DFT results

cubic copper (space group Fm-3m, cubic), pair of Al atoms, each substituting for Cu,, 2.70 Å pair in a 108-site cell, parent sites 2.53 Å apart, 4 host atoms common to both first shells by RPBE on rescaled r2SCAN geometries (remark: the same calculation in r2SCAN missed its lab check on indium's pairs in Cu and Ag) => Eb (positive if bound) -0.146 eV